Computed values

When a (010) slab of Sr2Pt2InSn3 in #8 (11.1 Å thick film) is calculated with HSE (remark: doubtful: it includes the strain energy of another functional's geometry), the surface formation energy is 0.90 J m-2.
When the (100) surface of RhAu3Cu4 in C2/m (8.0 Å film) is calculated with N12 (remark: doubtful: it includes the strain energy of another functional's geometry), the surface formation energy is 1.46 J m-2.